{"compound": "C3H6CdO6", "space_group": "#15", "method": "r²SCAN+rVV10", "electron mass parallel to the b-axis [m_e]": 1.5, "effective electron mass at 9° to the a* axis [m_e]": 2.6, "effective mass m_n* for electrons 9° away from the c axis [m_e]": 3.5}